PBE predicts that BiAuRb<sub>2</sub> (#63) has a ρ of 5.77 g/cm3, an energy relative to the most stable decomposition products of -63 meV per atom and a cohesive energy of 2.21 eV per atom.
r²SCAN+U+rVV10 gives CoCs<sub>2</sub>O<sub>3</sub> (#63) a net spin moment of 0.00 Bohr magnetons per atom.
r²SCAN predicts that MnTlCs<sub>2</sub>F<sub>6</sub> (#139) has a ρ of 5.44 g/cm3, an energy relative to the most stable decomposition products of 10 meV per atom and a cohesive energy of 3.99 eV per atom.
r²SCAN gives Ba2BiNbO6 (R-3) (remark: the crystal is unstable) an energy released on CO<sub>2</sub> uptake of 2.61 eV per molecule.
r²SCAN+rVV10 gives MnBeI (#164) a net spin moment of 0.00 Bohr magnetons per atom.
r²SCAN+U predicts that Ti<sub>6</sub>O<sub>11</sub> (#12) has an enthalpy of formation of -3.24 eV per atom. As measured, Ti6O11 (P-1) has a formation enthalpy of -5248.1 kJ/mol (298 K).
PBE gives VTi<sub>2</sub>C<sub>3</sub> (#139) a ρ of 5.19 g/cm3, an energy relative to the most stable decomposition products of 37 meV per atom, a cohesive energy of 7.28 eV per atom and a N(E<sub>F</sub>) of 0.36 per eV per atom.
AFQMC on the volume (against r²SCAN+rVV10) gives ferroelectric sodium nitrite a ΔV/V (AFQMC − DFT) of 2.5 %.